Calculated properties

Task: estimate the r²SCAN result for As substituting for Si at the Σ5 (001) twist grain boundary in diamond-cubic Si (substituting for Si 0.6 Å from the boundary plane, charge +1, one solute atom per 1.48 nm²) (remark: not checked against measurements; no finite-size charge correction).
Answer: energy change on moving the solute from a substitutional site in bulk Si to the segregation site -0.26 eV